Calculated properties

In4Ga2N3As3 (P3m1), ε_biax = +0.75% in the (0001) plane by DFT-PBEsol → volume 19.9 Å³/atom
Ga3B4As4Sb3 (R3m) by DFT (r2SCAN) → density of states within about 0.4 eV of the Fermi level 0.303 states/eV per atom
W2ZnC (R-3m) by PET-OMAD-S (machine-learned potential) → formation energy 0.15 eV/atom
Y6MoO12 (R-3) by PET-OMat-S (machine-learned potential) → bulk modulus 139 GPa